Formula & System & Functional & Remark & Result \\
\hline
oxygen vacancy (V_O) in low-density amorphous InGaZnO$_4$ (ρ = 5.24 g/cm³) & site-averaged (5 sites), O site coordinated by 2 Ga + 1 Zn, E$_F$ = E$_{CBM}$, reference ½O$_2$ & HSE06 & a learned potential made the glass; not checked against measurements & formation energy (charge +2) 3.86 eV \\
vacant Si site near the SiO$_2$/Si(001) interface (structural model 3) & in Si, 4.8 Å from interface 2, site coordinated by 4 Si, E$_F$ at the Si VBM, chemical potential referenced to Si & r2SCAN & one site in one model; not converged with the cell's size; not checked against measurements & formation energy (charge +2) 3.58 eV \\
Al/Ni-terminated NiAl(110) with adsorbed OSiO & - & RPBE//rev-vdW-DF2 & the same calculation in rev-vdW-DF2 missed its lab check & formation energy (against H2O(g), SiH4(g) and H2(g)) -1.56 eV \\
Al(CH$_3$)$_3$F on Rh(111) & - & RPBE//rev-vdW-DF2 & the same calculation in rev-vdW-DF2 missed its lab check; a bond is so stretched that an adsorbate may be little more than its pieces; a pose with a barely broken bond is lower; some starts fell apart, so it may be short-lived & formation energy (against Al(s), CH4(g), HF(g) and H2(g)) 1.10 eV \\
single oxygen vacancy near the interface between (100)-oriented orthorhombic Hf$_{0.5}$Zr$_{0.5}$O$_2$ and the amorphous SiO$_2$ beneath it & 3.0 Å into the orthorhombic Hf0.5Zr0.5O2 from interface 1, at a site bonded to 2 Hf + 2 Zr, Fermi level at the VBM of orthorhombic Hf0.5Zr0.5O2, against O2 molecules & HSE06 & one site in one model; not checked against measurements & formation energy (charge +1) 2.13 eV; formation energy (charge 0) 6.27 eV; formation energy (charge -1) 11.35 eV; formation energy (charge -2) 16.53 eV \\
F_O in amorphous In-Ga-Zn-O (In:Ga:Zn = 10:1:1) & nearest neighbors of the original O atom: Zn (1.97 Å), In (2.13 Å), Ga (2.15 Å), In (2.21 Å), E$_F$ = E$_C$, vs. ½F$_2$ and ½O$_2$ & r2SCAN & a learned potential made the glass; not checked against measurements; one site in one model & formation energy (charge +1) -1.82 eV \\
CH$_2$CCH on Mo(111) & - & RPBE//rev-vdW-DF2 & the same calculation in rev-vdW-DF2 missed its lab check & formation energy (against CH4(g) and H2(g)) 3.05 eV \\
Ni/Si-terminated NiSi(111) with adsorbed SiHCH$_3$ & - & optB88-vdW//rev-vdW-DF2 & the same calculation in rev-vdW-DF2 missed its lab check & formation energy (against CH4(g), SiH4(g) and H2(g)) -0.55 eV \\
TiI2 adsorbed on the Si/Ti termination of Ti5Si3(0001) & - & optB88-vdW//rev-vdW-DF2 & the same calculation in rev-vdW-DF2 missed its lab check; some starts fell apart, so it may be short-lived & formation energy (against Ti(s), HI(g) and H2(g)) -5.03 eV \\
N on O's site in amorphous In-Ga-Zn oxide (In:Ga:Zn = 1:1:4) & at an O site originally bonded to Ga at 1.84 Å, Zn at 1.99 Å, In at 2.18 Å, Zn at 2.25 Å, Fermi level at the conduction band minimum, against ½N2 and ½O2 & HSE06 (relaxed in HSE06) & a learned potential made the glass; not checked against measurements, and a related check on crystals missed; one site in one model & formation energy (charge +1) 5.99 eV; formation energy (charge 0) 4.70 eV; formation energy (charge -1) 3.66 eV \\
F_O in amorphous Ga-Zn oxide (Ga:Zn = 5:1) & O site originally coordinated by two Ga (1.80, 1.83 Å) and one Zn (2.03 Å), Fermi level at the CBM, referenced to ½F$_2$ and ½O$_2$ & HSE06 & a learned potential made the glass; not checked against measurements; one site in one model & formation energy (charge +1) -0.19 eV \\
CH3C(CH3)CH3 adsorbed on Ru(10-15) & - & rev-vdW-DF2 & this method missed its lab check & formation energy (against CH4(g) and H2(g)) 1.54 eV \\
SiI$_2$N(CH$_3$)$_2$ adsorbed on the Si-terminated (112) surface of tetragonal WSi$_2$ & - & RPBE//rev-vdW-DF2 & the same calculation in rev-vdW-DF2 missed its lab check & formation energy (against CH4(g), NH3(g), SiH4(g), HI(g) and H2(g)) 0.30 eV \\
interstitial F in amorphous In-Ga-Zn oxide (In:Ga:Zn = 2:2:1) & at a site where it rests at charge -1 as a fluoride ion, with F bonded to Ga at 2.15 Å, Ga at 2.25 Å, In at 2.27 Å, Fermi level at the conduction band minimum, against ½F2 & HSE06 & a learned potential made the glass; not checked against measurements; one site in one model & formation energy (charge -1) -2.80 eV \\
F_O in amorphous In-Ga-Zn-O (In:Ga:Zn = 1:1:2) & O site originally coordinated by two Ga (1.84, 1.88 Å) and one Zn (1.97 Å), Fermi level at the CBM, referenced to ½F$_2$ and ½O$_2$ & HISS & a learned potential made the glass; not checked against measurements; one site in one model & formation energy (charge -1) 0.99 eV \\
F on O's site in amorphous In-Ga-Zn oxide (In:Ga:Zn = 3:2:1) & at an O site originally bonded to Ga at 1.91 Å, In at 2.17 Å, In at 2.21 Å, Zn at 2.24 Å, Fermi level at the conduction band minimum, against ½F2 and ½O2 & r2SCAN & a learned potential made the glass; not checked against measurements; one site in one model; in a larger cell the conduction band may take its electrons & formation energy (charge -1) 1.02 eV \\